| Crystal | Symmetry | Case | Method | Remark | Result |
|---|---|---|---|---|---|
| gas-phase dissociation Ru(chd) → Ru + chd | - | chd: 1,3-cyclohexadiene | ωB97M-V//ωB97X-D3(BJ) | not checked against measurements; an atom's spin-orbit lowering may be too small | BDE(0 K) 2.26 eV |
| WCl2 | Cmce | - | rev-vdW-DF2 | not checked against measurements | Gibbs energy of formation, harmonic approximation, 200 °C, Cl2 pressure 1 bar, from solid W -0.580 eV atom⁻¹; Gibbs energy of formation, harmonic approximation, 300 °C, Cl2 pressure 1 bar, from solid W -0.526 eV atom⁻¹; Gibbs energy of formation, harmonic approximation, 400 °C, Cl2 pressure 1 bar, from solid W -0.473 eV atom⁻¹ |
| loss of one H atom from adsorbed CH3C(C)CH2 to the Ru(10-11) surface, leaving CH3C(C)CH* and H* | - | - | rev-vdW-DF2 | this method missed its lab check | transition-state energy relative to the adsorbed reactant 0.29 eV |
| HCHO on the Ni/Si-terminated NiSi(010) surface (b < a < c setting) | - | - | RPBE//rev-vdW-DF2 | the same calculation in rev-vdW-DF2 missed its lab check | chemisorption or physisorption energy (negative if bound) -1.70 eV; formation energy w.r.t. CH4(g) + H2O(g) + H2(g) 0.67 eV |